the gas-phase dissociative ionization e⁻ + MoF2Cl2 → MoF2Cl + Cl⁺ + 2 e⁻ | PBE0-D3(BJ)//ωB97X-D3(BJ) (remark: not checked against measurements) | thermochemical threshold energy at 0 K: 16.33 eV
dissociative ionization of gaseous GeH3(NiPr2) to GeH3⁺ + NiPr2 + 2e⁻ by electron impact | ωB97M-V//ωB97X-D3(BJ) (remark: not checked against measurements) | thermochemical threshold energy at 0 K: 10.81 eV